Computed values

According to DFT-PBEsol, Mn substituting for Sn in Ca2SnO4 (Pbam) (1 in 8) has a substitution energy E_sub of 0.48 eV. At the hybrid DFT (HSE06) level, In substituting for Zn in BaZn3P3 (Pm-3n) (1 in 12) (remark: doubtful: this method may have relaxed the cell to another structure than the given one) shows an electronic density of states near the Fermi level (within about 0.4 eV) of 0.083 states/eV per atom.